DFT results

Calculations on LaTi4Pd2 (P4/nmm) with r2SCAN yield an atomic volume of 19 Å³/atom. Calculations on CrWF6 (P21/m) with r²SCAN+U yield a shear modulus G of 26 GPa and a Young's modulus of 63 GPa.